DFT results

The C-Zn pair (C_Si–Zn_Si) in silicon (charge 0, spin 1, about C3v symmetry, nucleus: Si with 4 Si at 2.35 to 2.37 Å, 2.35 Å from the atom with the most spin, mean of 6 alike) was studied in PBEsol on HSE06 geometries (remark: the isotropic part lacks core polarization), where its ²⁹Si isotropic hyperfine coupling constant equals -4.31 MHz and its anisotropic ²⁹Si hyperfine constant b (A∥ = a + 2b) equals -2.10 MHz.